When lead hafnium zirconium oxide (PbHf<sub>2</sub>ZrO<sub>7</sub>) (space group P2<sub>1</sub>/m) is calculated with sX-LDA, the calculated band gap is 4.0 eV.
When VSeS (space group Pm) (keeping the TaSeS lattice) is calculated with vdW-DF, the calculated band gap is 0.0 eV.
When ZrCoNi2Al4 (space group P4/mmm) (on the lattice of TiCoNi2Al4) is calculated with DFT-r2SCAN, the calculated band gap is 0.0 eV.
We ran mBJ on rh-In<sub>2</sub>O<sub>3</sub> (uniaxial strain ε = -4.5% along [1-100]) and found that its calculated band gap is 3.1 eV. In the lab, unstrained In2O3 (corundum (α), R-3c) shows an optical gap of 3.7 eV.
We ran DFT-HSE06 on In<sub>2</sub>TlCsICl<sub>3</sub> (space group Pm) and found that its calculated band gap is 3.1 eV.
We ran DFT (LDA) on Mn2CoS2O4 (space group Cm) (+1.6% uniaxial strain along [010]) and found that its calculated band gap is 0.0 eV.
When copper tin telluride (Cu<sub>2</sub>SnTe<sub>3</sub>) (space group P2<sub>1</sub>/m) is calculated with TASK, the calculated band gap is 0.0 eV.
We ran DFT-HSE06 on Ba4YSbO8 (space group Cmmm) and found that its calculated band gap is 4.7 eV.